Computed values

Q: What does MACE-MPA-0 (machine-learned potential) give for trigonal KNa3Te2O6 (space group P-3, trigonal) (remark: doubtful: the cell and its end members may not have kept one structure)?
A: The energy of mixing from K2TeO3 and Na2TeO3 in the P-3 structure is 19.87 meV/atom.

Task: estimate the HSE06 result for trigonal K3NaTe2O6 (space group P-3, trigonal) (remark: doubtful: it includes the strain energy of another functional's geometry).
Answer: energy of mixing from K2TeO3 and Na2TeO3 in the P-3 structure 12.47 meV/atom